- BaNi4O8 [R-3m], S substituting for Ni (site 1 of 2), 1 in 8: DFT (LDA) (remark: doubtful: it includes the strain energy of another functional's geometry) energy of substitution 0.27 eV
- TaNbRu4Rh2 [P4/mmm], Ti substituting for Nb, 1 in 4: DFT-PBEsol energy of substitution -0.21 eV
- Cr2 W1 [Fd-3m], Cr-site Ti (Ti_Cr), 1 in every 16 substituted: DFT (r2SCAN) energy of substitution -0.10 eV
- Fe5GaP [P4/mmm], Ni substituting for Fe (12-fold site), 1 in 20: DFT-PBEsol energy of substitution -0.14 eV
- In4Al3P2As5 [P1], S substituting for As (site 2 of 5), 1 in 10: PET-MAD-S 1.6 (machine-learned potential) energy of substitution -0.59 eV
- Au1 Sb1 [Pnma], Sb-site In (In_Sb), 1 in every 16 substituted: DFT-PBEsol energy of substitution -0.30 eV
- fluorite-type PtSn2 [Fm-3m], Ru substituting for Sn, 1 in 16: TM (remark: doubtful: it includes the strain energy of another functional's geometry) energy of substitution 1.97 eV
- gray tin (Sn), substitutional Ru (Ru_Sn), 1 in every 32 substituted: hybrid DFT (HSE06) (remark: doubtful: it includes the strain energy of another functional's geometry) energy of substitution 1.94 eV
- rhombohedral Ni3C, C-site Cl (Cl_C), 1 in every 8 substituted: PET-MAD-S 1.6 (machine-learned potential) energy of substitution 2.32 eV
- D03 Cu3Al, Al-site Si (Si_Al), 1 in every 8 substituted: PET-OMAD-S (machine-learned potential) energy of substitution 0.29 eV
- C1 Mg1 N2 [P63/mmc], Mg-site Au (Au_Mg), 1 in every 18 substituted: optB86b-vdW (remark: doubtful: it includes the strain energy of another functional's geometry) energy of substitution 6.22 eV
- Au1 Nb2 Ru2 [P4/mbm], Au-site Pt (Pt_Au), 1 in every 6 substituted: SevenNet-0 (machine-learned potential) energy of substitution -0.57 eV